Computed values

Within PET-MAD, orthorhombic Ba1 Ca1 H4 (Pmc2$_1$, No. 26) (temperature: 800) is found to have an average coefficient of linear thermal expansion between 300 K and 800 K from MD simulations using a universal machine-learning potential of 33.3 ×10⁻⁶ K⁻¹.